First-principles data

Formula & Symmetry & System & Theory & Remark & Result \\
\hline
Au1 Ga2 Sc3 & P4/mmm & Mössbauer hyperfine parameters of 197Au & r2SCAN & - & nuclear quadrupole splitting of Au -0.12 mm/s; zz component of the Au electric-field-gradient tensor in its principal axis system -1.14 ×10²¹ V/m²; (V$_{xx}$ − V$_{yy}$)/V$_{zz}$ at the Au site 0.00 \\
boron arsenate (100) grown on beryllium oxide (10$\bar{1}$0) & - & - & r²SCAN+rVV10 & - & interface dipole (ID) -1.01 eV \\
Al5C3N & P63mc & N on C's site, site 2a at 0 0 0.1, in the growth that favours it most & r²SCAN with HSE06 band edges & further charges may be stable & formation energy at the VBM for charge state +1 -1.14 eV \\
Mg4 N4 Zr1 & P$\bar{1}$ & cobalt incorporated on the zirconium sublattice, in the growth that favours it most & r²SCAN with HSE06 band edges & - & formation energy at the VBM for charge state +3 0.35 eV; formation energy at the VBM for charge state +2 0.38 eV; formation energy at the VBM for charge state +1 0.86 eV \\
Ba2 Hg1 Pu1 S5 & Cc & - & r²SCAN+rVV10 & - & calculated smallest direct gap 0.72 eV \\
AlInP$_{2}$(112) [zincblende (110)] covered by copper(II) sulfide (0001) & - & - & r²SCAN+rVV10 with HSE06 band edges & this method failed a lab check: a barrier's change between two metals on one substrate & Schottky barrier to the conduction band 1.00 eV; Schottky barrier to the valence band 1.19 eV \\
Ag1 Pt6 V1 & P4/mmm & - & r2SCAN & - & zz component of the V electric-field-gradient tensor in its principal axis system -0.59 ×10²¹ V/m²; magnitude of e²qQ/h at the V site 0.748 MHz; highest V NQR frequency 0.160 MHz \\
Sr3BN3 & P4/mmm & interstitial B, in the growth that favours it most & r²SCAN with HSE06 band edges & further charges may be stable & formation energy at the VBM for charge state +3 -0.84 eV; formation energy at the VBM for charge state +2 0.37 eV; formation energy at the VBM for charge state +1 1.65 eV; formation energy at the VBM for charge state 0 2.97 eV \\
Cr5 Ru1 Ta6 & Immm & - & r²SCAN+SOC & - & magnetocrystalline anisotropy K 0.059 MJ/m³; MAE 0.013 meV per magnetic atom \\
Au1 F16 H4 Sb2 & P$\bar{1}$ & - & r²SCAN+rVV10 & - & zz component of the Au electric-field-gradient tensor in its principal axis system -24.0 ×10²¹ V/m²; (V$_{xx}$ − V$_{yy}$)/V$_{zz}$ at the Au site 0.17; magnitude of e²qQ/h at the Au site 318 MHz; highest Au NQR frequency 160 MHz \\
perovskite CaIrO$_{3}$ & - & - & r2SCAN & - & magnitude of e²qQ/h at the Ir site 239 MHz; highest Ir NQR frequency 126 MHz \\
Au2 Ca8 Ni1 & C2/m & Mössbauer hyperfine parameters of 197Au & r2SCAN & - & nuclear quadrupole splitting of Au 1.29 mm/s; zz component of the Au electric-field-gradient tensor in its principal axis system 12.2 ×10²¹ V/m²; (V$_{xx}$ − V$_{yy}$)/V$_{zz}$ at the Au site 0.15 \\
Al2 Ca3 Ge2 & Immm & p-type conduction & HSE06+SOC & - & Seebeck coefficient S at T = 300 K and doping concentration 1e+18 cm⁻³ -1 μV/K; Seebeck coefficient S at T = 300 K and doping concentration 1e+19 cm⁻³ -1 μV/K \\
Zr4CoZn & P4/mcc & - & r²SCAN+SOC & - & Co orbital magnetic moment (spin quantization axis along c) 0.017 μ_B \\
Au2 Sn1 Tb2 & P4/mbm & Mössbauer hyperfine parameters of 197Au & r2SCAN & - & nuclear quadrupole splitting of Au -1.47 mm/s; zz component of the Au electric-field-gradient tensor in its principal axis system -12.9 ×10²¹ V/m²; (V$_{xx}$ − V$_{yy}$)/V$_{zz}$ at the Au site 0.68 \\
Ru3 Ti1 V2 & P4/mmm & - & r2SCAN & - & energy above the ground-state hull 30 meV atom⁻¹; Fermi-level density of states 0.71 per eV per atom; unrenormalized Sommerfeld coefficient γ$_{0}$ 10.02 mJ/(mol K²); ρ 9.11 g/cm³ \\
Co7 Ni2 & P$\bar{3}$1m & - & r²SCAN+SOC & - & magnetocrystalline anisotropy K 0.52 MJ/m³; MAE 0.035 meV per magnetic atom; magnetocrystalline anisotropy field μ₀H_A 0.76 T; κ (magnetic hardness) 0.47; BH_max limit 587 kJ/m³ \\
Ca6 K2 O15 Si4 & P2/c & oxygen interstitial, in the growth that favours it most & r²SCAN with HSE06 band edges & - & formation energy at the VBM for charge state +2 0.84 eV \\
O3 W1 & P2$_{1}$/c & oxygen monovacancy, site 4e at 0.25 0.18 0.49 & r²SCAN with HSE06 band edges & further charges may be stable & (+1/0) charge transition level above the VBM 3.07 eV \\
Cu2HgSiTe2Se2 & C2 & - & GW (G₀W₀@HSE06) & - & calculated band-gap energy 1.04 eV \\
Sr8Au2Zn & C2/m & - & r2SCAN & - & magnitude of e²qQ/h at the Zn site 10.9 MHz; highest Zn NQR frequency 3.10 MHz \\
Cd1 Cr2 Nd1 O8 & I$\bar{4}$m2 & - & r²SCAN+U shifted to the HSE06 gap & 4f levels left out & α at 589 nm (direct transitions only) 36 per μm \\
Ag1 Cu1 La6 & I4/mmm & - & r2SCAN & - & mean atomic volume 32.2 Å3/atom \\
Pd2 Pt3 V3 & Immm & - & r²SCAN+SOC & - & magnetocrystalline anisotropy K 2.55 MJ/m³ \\